DFT results

Compound & Space group & Functional & Calculated energy band gap [eV] \\
\hline
Bi4Te5S & Cm & HSE06+D3 & 0.6 \\